{"compound": "Hf2Ti2CN3", "space_group": "P4/mmm", "system": "neutral Hf-on-Ti antisite, 32-atom cell, from the pure elements", "method": "PET-MAD-S 1.6 (machine-learned potential)", "formation enthalpy [eV]": -0.05}